A (0001) slab of hexagonal Li₂AuP [P6₃/mmc] (11.7 Å thick layer) was studied in PBE, where its average distance from each atom to its closest neighbor equals 2.525 angstrom, its film thickness measured between the outermost atomic centers equals 10.20 angstrom and its smallest interatomic separation equals 2.479 angstrom. Within PBE, trigonal Au₅CuSn₆ [P3̄m1] is found to have a lattice parameter a of 4.377 angstrom and a cell parameter along the c axis of 16.63 angstrom. A two-dimensional (2D) nanosheet of rhombohedral GaGeTe (gallium germanium telluride) [R3̄m] (layer number N = 1) was studied in PBE+D3(BJ), where its calculated bandgap energy equals 0.9 eV. Within PBE, Na2Bi2SO3 [Imm2] is found to have a formation energy per atom of -1.1 eV atom⁻¹.